Calculated properties

Q: What does binary-encounter-Bethe (BEB) theory on G0W0 levels//ωB97X-D3(BJ) give for gaseous SnH(OMe) (name: hydrido(methoxo)tin) (remark: not checked against measurements)?
A: The total electron-impact ionization cross section at 10 eV is 0.219 Å², the total electron-impact ionization cross section at 12 eV is 1.00 Å², the total electron-impact ionization cross section at 15 eV is 2.26 Å², the total electron-impact ionization cross section at 20 eV is 4.56 Å², the total electron-impact ionization cross section at 30 eV is 7.47 Å² and the total electron-impact ionization cross section at 50 eV is 9.52 Å².

Task: estimate the RPBE//r2SCAN+rVV10 result for the ligand transfer F* + SiCl2(CH3)2 → Cl* + SiFCl(CH3)2, which hands Cl to a top Zr atom (originally bonded to 6 F) on β-ZrF4(-111) (1.80 nm² cell) (remark: r2SCAN+rVV10 missed its lab check on barriers; the barrier may be largely the molecule's release from another site).
Answer: Ea from the adsorbed state 0.71 eV, energy of the TS referenced to the separated reactants 1.20 eV, reverse activation barrier relative to the adsorbed products 0.79 eV and overall activation energy with desorption included, taken as the largest climb from any state to a later one 1.20 eV

Q: What does r2SCAN+rVV10 give for a loss peak (mostly the N-H stretch of weakly hydrogen-bonded NH bonded to two Si) in the infrared difference spectrum (after less before, reacting groups only, field normal to the surface, 20 cm-1 line width) of the step N-HfCl3* + NH3 → N-HfCl2(NH2)* + HCl (earlier: HfCl4 binds at N-H and loses Cl as HCl) on (0001) surface of β-Si3N4 bearing 6.0 NH2 and 6.0 NH per square nanometer (1.5 nm² cell) (remark: not checked against measurements; the product may have lower forms)?
A: The lost infrared intensity, normalised to one cell and quoted for a single line of matching height is 13 km/mol.

Q: What does PBEsol (partly with r2SCAN force constants) + T-matrix and Boltzmann transport give for interstitial Ti in zinc-blende BP (F-43m) (charge +1, 3 unpaired electrons, no free-carrier scattering, 1e20 defects/cm³) (remark: the same calculation in r2SCAN missed its lab check on dopants that give free carriers; leaves out scattering by the defect's spin or reorientation)?
A: The decrease in the lattice contribution to the thermal conductivity at 300 K is 61 % and the 1/κ_defective − 1/κ_pristine at 300 K is 3.2 m K/kW.

Q: What does rev-vdW-DF2//r2SCAN+rVV10 give for the etch step (*Ge)GeF3 + HCl(g) → *GeH + GeClF3(g) (HCl breaking the last Ge-Ge back bond; once the site has reacted with 2 HF) on H-terminated Ge(111) (one H per surface Ge atom) (1.25 nm² cell) (remark: r2SCAN+rVV10 missed its lab check on barriers; may include the relief of strain in an etched pit)?
A: The Ea,rev (from adsorbed products) is 1.23 eV.

Task: estimate the HSE06 hybrid DFT result for iron replacing gallium next to calcium replacing gallium (Fe_Ga–Ca_Ga) in β-gallium sesquioxide (C2/m) (in its lowest form at each charge) (remark: not checked against measurements).
Answer: ε(0/1-) − Ev 1.28 eV, pressure coefficient of the (0/-1) charge transition level with respect to the valence band edge 21 meV/GPa and pressure coefficient of EC − ε(0/-1) 25 meV/GPa

Q: What does r2SCAN meta-GGA give for osmium replacing molybdenum (Os_Mo) in tetragonal Mo2N (dimolybdenum nitride) (I4_1/amd)?
A: The partial charge on osmium from Bader analysis is 0.05 e, the Os site moment, m(Os) is 0 μB, the defect relaxation volume is 0.4 Å³ and the d_min(Os-N) is 2.07 Å.

Task: estimate the HISS + transition-state theory with a kT/h prefactor result for O vacancy in the vicinity of the a-SiO2/a-Y2O3 interface (1.3 Å into the amorphous Y2O3 from interface 1, total charge 0, reaction: among the atoms of the O vacancy + H2, a step that breaks Y-O, Y-H, Y-O and Y-H and forms Y-H, Y-O, Y-H and Y-H) (remark: one path at one site in one model; a more direct path may be much lower; an end point may not be fully relaxed; more than one step, with one saddle converged; the path dips below its end; not checked against measurements).
Answer: log10 k_−1 (k_−1 in s⁻¹, reverse step, ZPE-corrected) at 125 °C -3.5 and log10 k_−1 (k_−1 in s⁻¹, reverse step, ZPE-corrected) at 400 °C 3.4

Q: What does vdW-DF2 give for Si2Cl6 adsorbate on the clean (100) surface of copper (coverage 0.99 per nm², reacted: split into Si2Cl5 (on Cu) and Cl (on Cu), 1 Si-Cl bond opened) (remark: the same calculation in r2SCAN+rVV10 missed its lab check; other products may be lower)?
A: The energy of reactive adsorption from the gas phase, negative for exothermic adsorption is -1.17 eV.

Task: estimate the HSE06 (relaxed in HSE06) + transition-state theory with r2SCAN prefactors result for an O vacancy in amorphous In-Ga-Zn oxide (In:Ga:Zn = 1:1:2) (mean over sites) (remark: a learned potential made the glass; not checked against measurements; leaves out hops that are too fast for the theory, which lowers the mean).
Answer: log10 rate constant (s⁻¹) at 400 °C for the lowest-barrier vacancy migration step, q = +2 8.0

Q: What does RPBE//rev-vdW-DF2 give for CpH/Rh(100) (remark: the same calculation in rev-vdW-DF2 missed its lab check on binding energies)?
A: The harmonic Gibbs free energy of adsorption at 10 Pa and 200 °C is 0.18 eV, the harmonic Gibbs free energy of adsorption at 10 Pa and 300 °C is 0.46 eV and the harmonic Gibbs free energy of adsorption at 10 Pa and 400 °C is 0.74 eV.

Q: What does PBEsol on HSE06 geometries give for silicon replacing gallium next to nitrogen replacing arsenic (Si_Ga–N_As) in zinc-blende gallium monoarsenide (F-43m) (charge 0, spin 1/2, about Cs symmetry, nucleus: Ga with 1 N at 2.16 Å and 3 As at 2.50 to 2.51 Å, 3.34 Å from the atom with the most spin, mean of 2 alike) (remark: this charge is never the stable one; probably depends on the cell's size; the isotropic part lacks core polarization)?
A: The isotropic hyperfine parameter a(⁶⁹Ga) is 462 MHz and the Ga-69 dipolar hyperfine constant A_dip (A∥ = A_iso + 2A_dip) is 5.65 MHz.

Q: What does HSE06 hybrid DFT give for V_O with 2 N substituting for 2 adjacent O, near the amorphous La2O3/amorphous SiO2 interface (0.5 Å into the amorphous La2O3 from interface 1) (remark: one site in one model)?
A: The net spin moment of the cell at charge +3 is 1 μB and the largest Hirshfeld-projected spin on any one atom, an N atom, charge state +3 is 0.58 μB.

Q: What does HSE06 hybrid DFT give for Si on C's site near the interface of nitrided SiO2 on the polar faces of 4H-SiC (3.8 Å into the 4H-SiC from interface 1, the Si face, (0001), of 4H-SiC against nitrided SiO2, at a site bonded to 4 Si) (remark: one site in one model; one charge is only metastable; this method missed its lab check)?
A: The vertical (+2 → +1) level relative to the valence band maximum of 4H-SiC is 0.04 eV, the E(q = +1, geometry of q = +2) − E(q = +1, relaxed geometry) is 0.33 eV and the configuration-coordinate difference ΔQ between the +2 and +1 charge states is 1.0 amu^½ Å.

Q: What does RPBE//rev-vdW-DF2 give for the reaction Ti(CH3)Cl3* → Ti(CH3)Cl2* + Cl* on N/Ti-terminated TiN(100) (remark: this method puts whole depositions too far uphill)?
A: The energy change of the surface reaction, each species adsorbed on its own is 0.60 eV.

Task: estimate the DFT (PBEsol) result for the band of the antisymmetric C-H stretch of CH3 bonded to Ge (2 modes per cell) at the reacting site after the step GeH3CH3(g) → GeH2CH3* + H* (at the two atoms of one dimer (bare Si and bare Si)) on clean Si(001)-(2×1) surface (2.4 nm² cell) (remark: the product may have lower forms).
Answer: average bond length for the stretching mode 1.101 Å

Task: estimate the r2SCAN ΔSCF on r2SCAN+rVV10 geometries result for an N atom (bonded to 2 C, and to Al of the surface) of intact adsorbed pyridine on AlN(0001) with a 3:4 ratio of adsorbed F to top-layer Al (coverage 1.00 per nm²) (remark: not checked against measurements; the slab has an unscreened polarization field; a bond of the surface opens).
Answer: nitrogen 1s core-level binding energy shift relative to N with 2 C neighbours in gaseous pyridine 1.29 eV, initial-state part of the N 1s shift (relative to N bonded to 2 C in gaseous pyridine) 2.70 eV and final-state (screening) part of the N 1s shift (relative to N bonded to 2 C in gaseous pyridine) -1.41 eV

Q: What does TASK give for interstitial H near the interface of Al2O3 on In-terminated InAs(001) (2.0 Å into the InAs from interface 2, the lower cation-terminated (001) face of InAs against Al2O3, bonded to 1 As at charge +1, bonded to 1 In at charge -1) (remark: one site in one model; a metastable level in HSE06; the same calculation in HSE06 missed its lab check)?
A: The thermodynamic charge transition level ε(0/-1) referenced to the InAs valence band maximum is 0.35 eV.

Q: What does RPBE//rev-vdW-DF2 give for Ta(CH3)3Cl2(ads) → Ta(CH3)2Cl2(ads) + CH3(ads) on Al3Ta(110) (Al termination, Ta precoverage 17.9 nm⁻²) (1.4 nm² cell) (remark: it may split as it lands; DFT didn't follow the whole path; further bonds break past the saddle)?
A: The ETS − EIS, with the adsorbed reactant as initial state is 0.32 eV.

Q: What does HSE06 on r2SCAN geometries give for an In atom (neighbours O at 2.09, 2.10, 2.13, 2.30 and 2.38 Å; H at 1.81 Å; nearest metal Ga at 3.00 Å; 1.81 Å from the defect) at interstitial H (charge -1; as H on metal; nearest metals In at 1.8 Å, Ga at 1.9 Å, Ga at 2.6 Å, In at 2.7 Å and Ga at 3.2 Å) in amorphous In-Ga oxide (In:Ga = 1:2) (remark: such values missed their lab check, which had only other elements; a learned potential made the glass; usually not the lowest form at this charge)?
A: The QCC C_Q for In-115 is -296 MHz and the electric-field-gradient (EFG) asymmetry η is 0.34.

Q: What does LAK on r2SCAN geometries give for a Ga atom (bonded to 4 O; 3.54 Å from the defect) at an O vacancy holding one H (charge -1; as H on metal; the missing O was bonded to 1 In and 2 Ga; nearest metals Ga at 1.7 Å, Ga at 1.8 Å, In at 2.4 Å, Zn at 2.8 Å and Zn at 3.2 Å) in amorphous InGaZnO4 (remark: such values missed their lab check; a learned potential made the glass; metals trap two of the electrons, and in HSE06 such forms are almost never as stable as charge +1)?
A: The ⁷¹Ga quadrupolar coupling constant C_Q is -7.7 MHz.

Q: What does DD-PBE0 on HSE06 geometries give for niobium replacing hafnium next to indium replacing hafnium (Nb_Hf–In_Hf) in monoclinic hafnium(IV) oxide (charge -1, spin 1/2, about C1 symmetry, nucleus: Hf with 7 O at 2.03 to 2.25 Å, 3.42 Å from the atom with the most spin) (remark: hardly checked against measurements for such a metal; the isotropic part lacks core polarization)?
A: The A_iso(¹⁷⁷Hf) is 23.9 MHz and the dipolar ¹⁷⁷Hf hyperfine coupling constant T (A∥ = a_iso + 2T) is 0.68 MHz.

Task: estimate the r2SCAN meta-GGA result for an O atom (bonded to 3 Ga; 2.48 Å from the defect) at interstitial H (charge -1; as H on metal; nearest metals Ga at 1.6 Å, Zn at 2.1 Å, Ga at 2.3 Å, Ga at 2.9 Å and Ga at 3.1 Å) in amorphous Ga-Zn-O with Ga:Zn = 2:1 (remark: not checked against measurements; a learned potential made the glass; usually not the lowest form at this charge; includes a lasting rearrangement of the glass; without the cell's charged background, about 0.2 eV higher per unit of positive charge; with the core hole its sign may differ).
Answer: ΔEB(O 1s, initial state) with respect to the pristine-film O average -0.25 eV and initial-state O 1s core-level binding energy shift relative to the same atom in the defect-free structure -0.25 eV

Q: What does r2SCAN meta-GGA give for interstitial Mg in Mo2C (Pbcn) (remark: not checked against measurements)?
A: The heat of solution of Mg from bulk magnesium is 5.66 eV.

Q: What does r2SCAN+rVV10 give for ZrO2 in the polar orthorhombic Pca2_1 structure with S substituted on 1.56% of the anion sites (stress-free, Zr32O63S cell)?
A: The density is 6.012 g/cm³ and the effective polar vibrational mode frequency is 303 cm-1.

Q: What does TASK on r2SCAN+rVV10 geometries give for a ferroelectric o-phase (Pca21) Hf0.5Zr0.5O2 (001) layer between two grounded Ru (0001) contacts (8 cation planes thick, ordered alloy, hcp Ru strained to fit the film, abrupt single-domain model, polarization counted from cubic fluorite) (remark: the same calculation in r2SCAN+rVV10 missed its lab check; the electrode is strained by up to 5.9%; includes any change in the interface's bonding)?
A: The electron barrier change ΔΦn upon polarization switching (away from the electrode minus toward it) is -0.54 eV.

Q: What does r2SCAN+rVV10 give for the reaction Si-O + CH3OH → Si-OCH3 + H-O of one molecule with one Si-O bond in porous organosilicate glass (SiCOH) with two methyl groups to three Si (modelled as Si27C18O45H54) (at one 1.64 Å bond picked for a low transition state, with the attacked Si bonded to 3 O and 1 C, and the leaving O to 2 Si at an angle of 128° to the bond) (remark: not checked against measurements; the glass is a bond-switching model)?
A: The insertion energy of the intact molecule from the gas phase to a site beside the bond in the empty glass is -0.46 eV.

Q: What does HSE06 hybrid DFT give for lithium replacing magnesium next to gallium replacing magnesium (Li_Mg–Ga_Mg) in periclase (magnesium monoxide) (charge -1, spin 1/2, about C2v symmetry) (remark: this charge is never the stable one)?
A: The summed spin population Σρ(Ga) is 0.40 electrons, the summed spin population Σρ(Li) is 0.00 electrons, the summed spin population Σρ(Mg) is 0.09 electrons and the summed spin population Σρ(O) is 0.51 electrons.

Q: What does G0W0@ωB97X-D3(BJ)//ωB97X-D3(BJ) give for gaseous IrClBr3 (name: tribromochloroiridium) (remark: not checked against measurements; a ground state's spin is unsure)?
A: The electron binding energy of occupied level 7, numbered downward from the highest with degenerate levels taken together is 12.1 eV, the electron binding energy of occupied level 8, numbered downward from the highest with degenerate levels taken together is 12.2 eV, the electron binding energy of occupied level 9, numbered downward from the highest with degenerate levels taken together is 12.5 eV, the electron binding energy of occupied level 10, numbered downward from the highest with degenerate levels taken together is 13.2 eV, the electron binding energy of occupied level 11, numbered downward from the highest with degenerate levels taken together is 13.6 eV and the electron binding energy of occupied level 12, numbered downward from the highest with degenerate levels taken together is 13.7 eV.

Task: estimate the DD-PBE0 on HSE06 geometries result for rhodium replacing zirconium (Rh_Zr) in monoclinic zirconium(IV) oxide (charge -2, spin 1/2, about C1 symmetry, nucleus: Rh with 5 O at 2.02 to 2.19 Å, part of the defect and with the most spin) (remark: this charge is never the stable one).
Answer: integrated spin magnetization in the atom's Voronoi volume 0.810 electrons

Task: estimate the B3LYP-D4/C-PCM with 12 explicit outer waters result for aqueous [AsO(C6H4O2)(OH)]²⁻ (trigonal pyramidal, singlet, ligand bound by 1 phenolic O; ligand, in any protonation state: catecholate).
Answer: ⟨r(As–O_phenolic)⟩ 1.894 Å, mean As–O(oxido) bond length 1.723 Å, ⟨r(As–OOH)⟩ 1.850 Å, total number of HBs donated to the outer solvating waters 0.00 and number of H-bonds accepted by the solute from the outer waters 8

Q: What does PBE0-D3(BJ) on r2SCAN+rVV10 geometries give for one Kr atom in amorphous-phase Sc2O3 (at one cell's lowest site, centred 1.01 Å from the nearest atom of the undisturbed glass, closest contact Kr to Sc 2.71 Å) (remark: not checked against measurements; a learned potential made the glass; bonds of the glass change)?
A: The solution energy (relative to the free gas, negative if bound) is 2.96 eV.